1. K₃RbAu₂P₂ [Pm]: HSE formation energy -0.50 eV per atom
2. Rb₂Zn₂PAs [P-6m2]: GGA-PBEsol formation energy -0.41 eV per atom
3. LaRh₂B₂N [I4/mmm]: HSE density of states within about 0.2 eV of the Fermi level 0.126 states/eV per atom
4. MoW3 [Immm], -2% biaxial strain in the (010) plane: GGA-PBEsol (remark: without LO-TO splitting) highest zone-center phonon frequency 268 cm⁻¹